Computed values

With DFT (r2SCAN), we obtain for a Ga atom (neighbours O at 1.94, 1.96, 1.97, 2.02 and 2.24 Å; H at 1.65 Å; nearest metal Ga at 2.94 Å; 1.65 Å from the defect) at an O vacancy holding one H (charge 0; as H on metal; the missing O was bonded to 3 Ga; nearest metals Ga at 1.7 Å, Ga at 1.8 Å, Ga at 1.9 Å, Ga at 3.3 Å and Ga at 3.3 Å) in non-crystalline Ga$_{2}$O$_{3}$ (remark: not checked against measurements; a learned potential made the glass; this method's Ga and In couplings were 30 to 70% too small in two measured radicals; the isotropic part lacks core polarization; this form is never the stable one in HSE06) an isotropic ⁶⁹Ga hyperfine coupling of 567 MHz, a principal ⁶⁹Ga hyperfine value (smallest in size) of 548 MHz, a principal ⁶⁹Ga hyperfine value (middle in size) of 549 MHz and a principal ⁶⁹Ga hyperfine value (largest in size) of 605 MHz.